formula, space group, functional, formation energy [eV/atom]
Pb15RuTe24, P1, r2SCAN+rVV10, -0.3
orthorhombic Ba8MgZn15O24, "Fmm2, orthorhombic", r2SCANh, -2.1
hexagonal TlScS2, "P63/mmc, hexagonal", DFT-r2SCAN, -1.6
tetragonal CsHgTl3, "I4mm, tetragonal", DFT-r2SCAN, -0.1